Simulation summary

crystal & case & functional & remark & result \\
\hline
a free-standing (100) film of 6 cation layers cut from polar orthorhombic (Pca21) HfO2 & polar axis c, 1×2 cell, bare, doped with 1 Ti for Hf per 51 Å² cell, dopants in the outermost cation layer & one-shot HSE06 on r2SCAN+rVV10 orbitals and geometries & not checked against measurements & dopant solution energy (rutile TiO$_{2}$ consumed, monoclinic HfO$_{2}$ formed) -0.713 eV per Ti \\
unsupported (101) nanosheet comprising 6 cationic layers of t-Hf$_{0.5}$Zr$_{0.5}$O$_{2}$ (P42/nmc) & indexed on a 3.6 × 3.6 × 5.2 Å cell, Hf and Zr in alternate planes, bare, doped with 1 Ti for Hf per 45 Å² cell, dopants in the second cation layer & PBEsol on r2SCAN+rVV10 geometries & not checked against measurements & dopant solution energy (rutile TiO$_{2}$ consumed, monoclinic HfO$_{2}$ formed) 0.046 eV per Ti; vacuum-level offset of the doped film minus that of the undoped film (dopant-side face relative to the opposite face) 0.05 eV \\
m-ZrO$_{2}$ ($\bar{1}$11) slab in vacuum (P21/c, 6 cation layers) & bare, doped with 1 Ti for Zr per 44 Å² cell, dopants in the second cation layer & one-shot HSE06 on r2SCAN+rVV10 orbitals and geometries & not checked against measurements & dopant solution energy (rutile TiO$_{2}$ consumed, monoclinic ZrO$_{2}$ formed) 0.456 eV per Ti \\